{"compound": "K5In7", "space_group": "P4/mmm", "method": "DFT (r2SCAN)", "shear modulus [GPa]": 6, "Young's modulus [GPa]": 16}